Computed values

Compound  Symmetry  System  Theory  Remark  Result
RbNaPb2As2  P3m1  -  MS1  doubtful: it includes the strain energy of another functional's geometry  formation energy -0.31 eV per atom
(10-11)-oriented SrSn2Ge2 surface  P-3m1  10.6 Å slab  DFT-HSE06  doubtful  density of states within about 0.2 eV of the Fermi level 0.324 states/eV per atom
MoPd12  Im-3  neutral Mo interstitial, 26-atom cell, Pd-rich  DFT (LDA)  doubtful: it includes the strain energy of another functional's geometry  formation energy 0.74 eV
MnPd3Al4  P4/mmm  -  MACE-MPA-0 (machine-learned potential)  without LO-TO splitting  highest zone-center phonon 296 cm⁻¹
(110)-oriented NbRh2Al3 surface  P4/mmm  8.3 Å slab  DFT-r2SCAN  -  computed band gap 0.00 eV
(001)-oriented CsC2N5 surface  C2/c  12.0 Å slab  DFT-HSE06  -  electron affinity 1.49 eV
(010)-oriented InGaNAs surface  Cm  5.5 Å slab  r²SCAN+rVV10  doubtful: it includes the strain energy of another functional's geometry  surface energy 0.64 J/m²
Ta3WO6  R3  zirconium atom occupying a tantalum lattice site (site 3 of 3), sublattice concentration 1/12  DFT-PBEsol  -  density of states within about 0.4 eV of the Fermi level 0.446 states/eV per atom
(11-20)-oriented Hf3ZrBi2P2 surface  P3m1  5.7 Å slab  DFT-r2SCAN  -  density of states within about 0.2 eV of the Fermi level 0.202 states/eV per atom
MAX-phase niobium gallium carbide  -  -  HISS  -  density of states within about 0.4 eV of the Fermi level 0.313 states/eV per atom
Bi2Se2Te  R3m  ultrathin sheet, 2-layer stack  HSE06+D3  -  cleavage energy 0.26 J/m²
Au2Sn  I4/mmm  -  SOGGA  -  volume 19.0 Å³ per atom
Cs2KRhCl6  Fm-3m  neutral Cs vacancy, 40-atom cell, from the pure elements  DFT-r2SCAN  -  formation energy 5.14 eV
Ba3Al2Sn2  -  (100) film, about 11 Å thick, with Ga for the outermost Al  rev-vdW-DF2  -  work function 3.17 eV
H8Mn4P4SO19  P1  -  DFT-PBEsol  not the ground state  lattice constant a 6.815 Å; lattice constant b 7.712 Å; lattice constant c 7.958 Å
Zr3MoN6  Cmc21  -  DFT-r2SCAN  -  volume 12.4 Å³ per atom